Simulation summary

| Compound | Case | Functional | Quadrupole coupling eQVzz/h of ²⁷Al [MHz] | Net spin on the atom (in its Voronoi cell) [electrons] |
|---|---|---|---|---|
| α-alumina | Ga_Al–v_Al pair, charge -2, spin 1/2, about C1 symmetry, nucleus: Al with 6 O at 1.86 to 1.94 Å, 1.89 Å from the atom with the most spin | PBEsol on HSE06 geometries | -2.74 | -0.003 |
| wurtzite aluminum nitride | Cd_Al, charge +1, spin 1, about C1 symmetry, nucleus: Al with 4 N at 1.87 to 1.91 Å, 1.91 Å from the atom with the most spin | r2SCAN on HSE06 geometries | 4.75 | -0.003 |